trigonal SnCsSbF6 (space group P3) by DFT-r2SCAN -> number of electrons in occupied 5s states per Sb atom 1.6, Sb 5s-band center vs. VBM (occupied states) -5.74 eV, number of electrons in occupied 5p states per Sb atom 1.2, Sb 5p-band center vs. VBM (occupied states) -4.18 eV, number of electrons in occupied 2p states per F atom 5.6, F 2p-band center vs. VBM (occupied states) -3.69 eV
tetragonal Sc4La2Si3O2 (space group I4/mmm) by DFT-r2SCAN -> number of electrons in occupied 3p states per Si atom 3.3, centroid of the occupied Si 3p PDOS (E_F = 0) -2.03 eV, number of electrons in occupied 2p states per O atom 4.9, centroid of the occupied O 2p PDOS (E_F = 0) -5.73 eV
C14H17NO5 (space group P21) by r²SCAN+rVV10 -> number of electrons in occupied 2p states per C atom 2.8, C 2p-band center vs. VBM (occupied states) -4.54 eV, number of electrons in occupied 1s states per H atom 0.7, H 1s-band center vs. VBM (occupied states) -5.03 eV, number of electrons in occupied 2p states per O atom 4.4, O 2p-band center vs. VBM (occupied states) -3.65 eV
monoclinic Co2NiTe4 (space group C2/m) by DFT-r2SCAN -> number of electrons in occupied 3d states per Ni atom 8.9, centroid of the occupied Ni 3d PDOS (E_F = 0) -2.10 eV, number of electrons in occupied 3d states per Co atom 8.0, centroid of the occupied Co 3d PDOS (E_F = 0) -1.76 eV, number of electrons in occupied 5s states per Te atom 1.8, centroid of the occupied Te 5s PDOS (E_F = 0) -12.07 eV
trigonal InGeIrO6 (space group P-31c) by DFT-r2SCAN -> number of electrons in occupied 4p states per Ge atom 0.9, Ge 4p-band center vs. VBM (occupied states) -5.90 eV, number of electrons in occupied 5d states per Ir atom 6.4, Ir 5d-band center vs. VBM (occupied states) -4.15 eV, number of electrons in occupied 2p states per O atom 4.9, O 2p-band center vs. VBM (occupied states) -4.09 eV
tetragonal Ga4CuPt3Ca2 (space group P-4m2) by DFT-r2SCAN -> number of electrons in occupied 5d states per Pt atom 9.1, centroid of the occupied Pt 5d PDOS (E_F = 0) -3.69 eV, number of electrons in occupied 3d states per Cu atom 9.7, centroid of the occupied Cu 3d PDOS (E_F = 0) -3.22 eV, number of electrons in occupied 4s states per Ga atom 1.3, centroid of the occupied Ga 4s PDOS (E_F = 0) -6.80 eV
NbMnFeSn (space group F-43m) by DFT-r2SCAN -> number of electrons in occupied 4d states per Nb atom 4.5, centroid of the occupied Nb 4d PDOS (E_F = 0) -2.32 eV, number of electrons in occupied 3d states per Mn atom 5.9, centroid of the occupied Mn 3d PDOS (E_F = 0) -2.12 eV, number of electrons in occupied 3d states per Fe atom 6.8, centroid of the occupied Fe 3d PDOS (E_F = 0) -2.40 eV
tetragonal ordered Pd3Ga0.5Al0.5 (space group P4/mmm) by DFT-r2SCAN -> number of electrons in occupied 3p states per Al atom 1.9, centroid of the occupied Al 3p PDOS (E_F = 0) -3.90 eV